Computed values

Compound	Case	Method	Remark	Lowest-direction migration energy relative to bulk [eV]	Migration barrier in the easiest direction minus the bulk's, plus the segregation energy [eV]
diffusion of the pair of substitutional Cu and a vacancy on Ta sites along the (10-13) twin boundary in WC-type TaN	-	r2SCAN	not checked against measurements; not relaxed in its magnetic state	-0.59	-3.73
diffusion of the B interstitial or interstitialcy along the Σ5 (210)[001] symmetric tilt grain boundary in diamond-cubic Si	q = 0 e	r2SCAN	not checked against measurements; a filled level lies in the conduction band, so the defect's own charge may not be the cell's	0.79	-0.38
migration of F interstitials along the (101) twin boundary in TiSi2 with the C54 structure	a < b < c	r2SCAN	not checked against measurements; some host atoms leave their sites in the lowest form	0.53	0.20
diffusion of the interstitial B along the Σ5 (310)[001] symmetric tilt grain boundary in fluorite NiSi2	-	RPBE	not checked against measurements; a path might leave an antisite behind; some host atoms leave their sites in the lowest form	1.44	-1.35
diffusion of the interstitial C along the coincidence interface of Si-terminated CoSi2(111) with β-Si3N4(0001)	matched at 4:1 surface cells, rotated by 0°, Si3N4 strained by -1.2% and -1.2%	r2SCAN	this method missed its lab check; an idealized interface; the defect's lowest form includes an antisite, and might come apart; some host atoms leave their sites in the lowest form; depends on the coverage, as the cell is narrow	0.10	-0.81